DFT results

Task: estimate the r2SCAN result for decohesion at a (100) layer of interstitial carbon atoms in molybdenum (Mo) in Im-3m (carbon sheet concentration 2.52/nm², equivalent to 1 in every 4 primitive planar cells, neutral supercell, split at an interlayer distance of 1.58 Å) (remark: r2SCAN probably overstates the clean faces' magnetism).
Answer: largest local moment μ_max for a cleavage gap opened by 2.2 Å without relaxation 0.71 μB and maximum local magnetic moment at large rigid separation 0.73 μB

Task: estimate the r2SCAN result for a free-standing 1.01 nm diameter [100] nanowire of TiAl in P4/mmm (indices of the four-atom cell, 20 atoms per repeat, as Al10Ti10) (remark: magnetic here, unlike the bulk, perhaps spuriously).
Answer: highest atom-resolved magnetic moment 1.53 μB, lowest site magnetic moment (largest moment taken as positive) -1.40 μB and net total of the atom-resolved magnetic moments (20-atom cell) 2.81 μB

Q: What does r2SCAN give for brittle cleavage parallel to the (100) crystallographic plane of germanium (Ge) in Fd-3m (fracture between adjacent planes of atoms initially 1.42 Å apart)?
A: The largest local moment μ_max for a cleavage gap opened by 2.6 Å without relaxation is 0.11 μB, the largest local moment μ_max for a cleavage gap opened by 3.6 Å without relaxation is 0.12 μB and the maximum local magnetic moment at large rigid separation is 0.12 μB.

Task: estimate the RPBE on rescaled r2SCAN geometries result for a freestanding NW (wire axis ∥ [100], D = 0.78 nm) of trimolybdenum silicide (Mo3Si) in Pm-3n (16 atoms/cell, cell formula Mo12Si4).
Answer: highest atom-resolved magnetic moment 0.37 μB, lowest site magnetic moment (largest moment taken as positive) -0.08 μB and net total of the atom-resolved magnetic moments (16-atom cell) 1.86 μB